Calculated properties

Ta3Te4Se2 in C2/m was studied in r2SCAN+rVV10, where its bulk elastic modulus equals 38 GPa.